Simulation summary

| crystal | system | theory | remark | result |
|---|---|---|---|---|
| reaction SiCH3* + H* → CH4* + Si* on Ni/Si-terminated NiSi(010) (axes b < a < c) | - | harmonic transition-state theory on r2SCAN+rVV10//rev-vdW-DF2 | the same calculation in rev-vdW-DF2 missed its lab check on barriers | log10 k_fwd (s⁻¹ per site, unit coverages) at 200 °C -9.4; log10 k_fwd (s⁻¹ per site, unit coverages) at 300 °C -5.5; log10 k_fwd (s⁻¹ per site, unit coverages) at 400 °C -2.7; common logarithm of the rate constant of the back reaction in s⁻¹ per site, at 300 °C and unit coverages -0.9 |
| amorphous oxide with a metal composition of In:Ga:Zn = 10:1:1 | O atom (neighbours In at 2.08 Å (which has 5 O), In at 2.09 Å (5 O), In at 2.19 Å (5 O), In at 2.39 Å (6 O)), defect-free quenched configuration #5 | r2SCAN ΔSCF | not checked against measurements; a learned potential made the glass | O 1s core-level shift (CLS) from the mean O binding energy in the pristine film 0.63 eV |
| Ge(100)-2×1 with the dangling bond of every dimer atom saturated by one Br | etch step (*Ge)2(*GeBr)GeBr + NH3(g) → (*Ge)2(*GeBr)Ge(NH2) + HBr(g) (NH3 replacing Br), 1.28 nm² surface cell | rev-vdW-DF2//r2SCAN+rVV10 | not checked against measurements | reactant adsorption energy (negative if bound) -0.25 eV; E_rxn (non-interacting products minus non-interacting reactants) 0.77 eV; reaction energy ΔEr (free reactants to adsorbed products, desorption excluded) 0.57 eV; E_des of the gaseous product 0.21 eV |
| the aqueous half-reaction [TiF5(H2O)]⁻ + e⁻ ⇌ [TiF5(H2O)]²⁻ | - | ωB97M-V/SMD//B3LYP-D4 with 12 explicit outer waters | the method's mean absolute error on like measurements is 0.19 V | standard reduction potential on the SHE scale -0.41 V |
| Si-substituted GaSb (F-43m, Ga-site dopant fraction 6.25%, dopant concentration 1.1×10²¹ cm⁻³) | periodic dopant array, charge state q = 0, cell fixed to the undoped r2SCAN+rVV10 lattice, no SOC | r2SCAN meta-GGA | not checked against measurements | undoped-host L-valley offset EL − Ec 0.195 eV; change with doping in the height of the L valley above the conduction band edge 0.039 eV; energy separation of the Δ valley at 0.81 ΓX from the conduction band edge in the undoped material 0.559 eV; shift in CB valley position relative to EC after doping, at 0.81 of the distance from the zone center to X 0.046 eV |
| amorphous oxide with a metal composition of In:Ga:Zn = 1:4:1 | Ga atom (bonded to 4 O; 3.17 Å from the defect) at an O vacancy (charge 0; the missing O was bonded to 1 Ga and 2 Zn; nearest metals Zn at 1.5 Å, Ga at 1.7 Å, Zn at 1.9 Å, Ga at 3.2 Å and In at 3.6 Å) | r2SCAN meta-GGA | not checked against measurements; a learned potential made the glass; includes a lasting rearrangement of the glass; with the core hole its sign may differ | initial-state chemical shift of the Ga 1s binding energy from its mean in the defect-free film 0.09 eV; initial-state Ga 1s core-level binding energy shift relative to the same atom in the defect-free structure 0.08 eV |
| diamond (carbon) | complex of a C interstitial and Si at a substitutional site, charge +1, C1 but nearly Cs symmetry, atom: the defect's C, with 3 C as neighbours | r2SCAN meta-GGA | - | single-atom spring constant k_max along the stiffest direction with all other atoms clamped 93.1 eV/Å²; on-site IFC (intermediate axis, other atoms fixed) 69.0 eV/Å²; smallest eigenvalue of the on-site force-constant matrix with all other atoms held fixed 24.4 eV/Å² |
| A-lanthanum(III) oxide | complex of interstitial H and a Zr-for-La substitution, charge -2, atom: Zr with 5 O at 2.06 to 2.22 Å, part of the defect | HSE06 ΔSCF on r2SCAN geometries | such values missed their lab check, which had only other elements | Zr 3d BE shift referenced to the zirconium-on-lanthanum defect with charge +1 -2.23 eV |
| InGaZnO4 (R3m) with Sb on 11.1% of the Zn sites (1.4×10²¹ cm⁻³) | crystal with Ga and Zn in separate layers, periodic array of neutral dopants, at the undoped r2SCAN lattice, site symmetry m, no spin-orbit coupling | TASK on r2SCAN geometries | not checked against measurements; another form is close in energy, and other methods may prefer it | EF − E_CBM 0.915 eV |
| Si-Si bond-cleavage reaction of Si(OH)3-SiH2PH2 with OH⁻ in aqueous medium (P-doped Si cluster model) | 3 additional explicit H₂O, etchant at 1 mol L⁻¹, associative reaction path | LC-ωPBE-D3(BJ)/SMD//B3LYP-D4 | this method missed its lab check | Gibbs free energy of the reactant complex relative to the separated reactants at 25 °C -11.7 kJ mol⁻¹; Gibbs energy of activation for TS1 measured from the separated reactants (Si-O formation and H transfer, 25 °C) 43.7 kJ mol⁻¹; Gibbs free energy of the first intermediate (adduct) relative to the separated reactants at 25 °C 18.8 kJ mol⁻¹; ΔG(IM2) relative to isolated reactants (bond cleaved, new group on central atom, T = 25 °C) -5.4 kJ mol⁻¹; ΔG(TS3, H transfer) vs. separated reactants at 25 °C 2.5 kJ mol⁻¹; Gibbs free energy change from the separated reactants to the product complex at 25 °C -104.8 kJ mol⁻¹ |
| Rh(chd)(ads) → Rh(cyclo[CH2CHCHCHCHCH])(ads) + H(ads) on Rh(100) | chd: 1,3-cyclohexadiene | optB88-vdW//rev-vdW-DF2 | this method puts whole depositions too far uphill; a bond is so stretched that an adsorbate may be little more than its pieces | energy of reaction with all species adsorbed separately -0.49 eV |
| gas-phase abstraction Rh(EtCp)(chd) + Br → Rh(cyclo[CH2CHCHCHCHCH])(EtCp) + HBr | chd: 1,3-cyclohexadiene | ωB97X-D3(BJ) | - | bond length r(C–H) (reactant 1, reacting bond) 1.11 Å; MBO(C–H) for the reacting bond in the first reactant 0.94; Rh Hirshfeld charge (first reactant) 0.33 e; partial charge on the reacting carbon atom of the first reactant (Hirshfeld) -0.08 e |
| α-cristobalite SiO2(101) slab with 4.9 single Si–OH groups per square nanometer of surface | reaction O-AlEt2* + H → O-AlEt* + C2H6 (ligand's removal by a hydrogen atom; following O-H* + AlEt3 → O-AlEt2* + C2H6; the grafted Al is bonded to one O and one OH of the surface), 1.63 nm² supercell | transition-state theory on RPBE//r2SCAN+rVV10 | not checked against measurements | log_10 r for barrier crossing from the gas phase (r in s⁻¹ per unoccupied site, p = 1 Torr, T = 100 °C) -5.1; log_10 r for barrier crossing from the gas phase (r in s⁻¹ per unoccupied site, p = 1 Torr, T = 200 °C) -2.8; log_10 r for barrier crossing from the gas phase (r in s⁻¹ per unoccupied site, p = 1 Torr, T = 300 °C) -1.3; log_10 r for barrier crossing from the gas phase (r in s⁻¹ per unoccupied site, p = 1 Torr, T = 400 °C) -0.2 |
| amorphous oxide with a metal composition of In:Ga:Zn = 5:1:6 | Zn atom (bonded to 4 O; 2.85 Å from the defect) at an O vacancy holding one H (charge +1; as H on metal; the missing O was bonded to 2 In and 2 Zn; nearest metals In at 1.8 Å, In at 2.1 Å, Zn at 2.4 Å, Zn at 2.7 Å and Zn at 2.9 Å) | r2SCAN meta-GGA | such values missed their lab check; a learned potential made the glass; includes a lasting rearrangement of the glass; the sign means little, as η is near 1 | C_Q (e²qQ/h) of ⁶⁷Zn 13.3 MHz; asymmetry ηQ of the quadrupole coupling tensor 0.90 |
| the fifth transition state in the aqueous cleavage of the Si-N bond of Si(NH2)3-NH2 (a cluster model of silicon nitride) by H3PO4 with H3O⁺ | 3 further explicit waters, etchant at 1 mol/L, its parts already together, associative path; at this point: Si-N breaks | B3LYP-D4/C-PCM | - | imaginary frequency magnitude 146 cm^-1 |
| Si0.5Ge0.5(100), with OH on each dimer's Si and H on its Ge, on alternate sides of the row | Hf atom (in C8H25HfN4; bonded to 4 N, and to O of the surface) of reacted Hf(NMe2)4 (turned into C8H25HfN4 (with H from the slab, on O)), coverage 0.82 per nm² | HSE06 ΔSCF on r2SCAN+rVV10 geometries | its lab check passed, but had no case like this; one random arrangement of the alloy; its calibration, in a metal, may not carry over; other products may be lower; less sure for a transition metal in a compound | binding energy Eb of the hafnium 4f7/2 level with respect to the vacuum level of the surface without adsorbates (calibrated to one measured line) 19.79 eV |